{"compound": "acetic acid adsorbed on fluorinated α-Al2O3(0001), with 15.3 bridging F per nm²", "system": "molecular adsorption, coverage 0.73 nm⁻²", "method": "r2SCAN+rVV10", "remark": "not checked against measurements", "ΔE_ads (negative means binding) [eV]": -0.32}
{"compound": "HNMe2 adsorbed on amorphous SiO2 with 4.1 Si-CH3 per nm²", "system": "molecular adsorption, coverage 0.69 nm⁻²", "method": "RPBE-D3//r2SCAN+rVV10", "remark": "not checked against measurements; one small patch, and a learned potential made the glass", "ΔE_ads (negative means binding) [eV]": -0.50}
{"compound": "HI adsorbed on Mo(110) precovered with 6.2 I per nm²", "system": "1.12 nm² cell", "method": "rev-vdW-DF2", "remark": "this method missed its lab check on clean surfaces", "binding energy to the surface (negative if bound) [eV]": -0.31}
{"compound": "BCl3 adsorbed on bare Si(100), with buckled dimers (p(2×2))", "system": "coverage 0.85 per nm², intact", "method": "HSE06-D3//r2SCAN+rVV10", "remark": "the same calculation in r2SCAN+rVV10 missed its lab check; at best metastable, as a reacted form is lower in r2SCAN+rVV10", "ΔE_ads (negative means binding) [eV]": -1.25}
{"compound": "octafluorocyclobutane adsorbed on hydroxylated monoclinic HfO2(-111), with 2.3 terminal OH, 2.3 bridging OH and 2.3 H2O per nm²", "system": "coverage 0.76 per nm², intact", "method": "r2SCAN+rVV10", "remark": "not checked against measurements", "ΔE_ads (negative means binding) [eV]": -0.56}
{"compound": "Ru(10-11) with adsorbed NH3", "method": "RPBE//rev-vdW-DF2", "remark": "the same calculation in rev-vdW-DF2 missed its lab check", "binding energy to the surface (negative if bound) [eV]": -0.73}
{"compound": "InMe3 adsorbed on chlorinated rutile TiO2(110), with 2.6 terminal Cl and 2.6 bridging Cl per nm²", "system": "molecular adsorption, coverage 0.87 nm⁻²", "method": "r2SCAN+rVV10", "remark": "not checked against measurements; partly dissociated, with a bond stretched by over 18%; depends on the slab's thickness; at best metastable, as a reacted form is lower in r2SCAN+rVV10", "ΔE_ads (negative means binding) [eV]": -1.35}
{"compound": "NO adsorbed on the β-Si3N4(0001) surface bearing 6.0 F and 6.0 NH groups per nm²", "system": "molecular adsorption, coverage 0.67 nm⁻²", "method": "HSE06-D3//r2SCAN+rVV10", "remark": "not checked against measurements", "ΔE_ads (negative means binding) [eV]": -0.18}
{"compound": "EtSH adsorbed on bare amorphous InGaZnO4", "system": "molecular adsorption, coverage 0.86 nm⁻²", "method": "RPBE-D3//r2SCAN+rVV10", "remark": "not checked against measurements; one small patch, and a learned potential made the glass; at best metastable, as a reacted form is lower in r2SCAN+rVV10", "ΔE_ads (negative means binding) [eV]": -1.02}
{"compound": "Co(0001) with adsorbed CH3CH2CH3", "method": "rev-vdW-DF2", "remark": "this method missed its lab check", "binding energy to the surface (negative if bound) [eV]": -0.34, "formation energy relative to CH4(g) and H2(g) [eV]": 0.99}
{"compound": "acetone adsorbed on bare Cu2O(111)", "system": "molecular adsorption, coverage 0.81 nm⁻²", "method": "ωB97M-V//r2SCAN+rVV10", "ΔE_ads (negative means binding) [eV]": -1.39}
{"compound": "Ru(Me-amd)2(CO)2 adsorbed on Ru/Si-terminated CsCl-type RuSi(110)", "system": "Me-amd: N,N'-dimethylacetamidinate", "method": "rev-vdW-DF2", "remark": "this method missed its lab check", "binding energy to the surface (negative if bound) [eV]": -0.98, "E_form (ref. Ru(s), CH4(g), NH3(g), H2O(g), H2(g)) [eV]": 12.17}